DFT results

We ran r2SCAN+rVV10 on Cs2Mg3Te4 (Ibam) and found that its magnetic moment is 0.00 μB/atom.

When LiScGeO4 (Pnma) is calculated with r2SCAN+U, the magnetic moment is 0.00 μB/atom.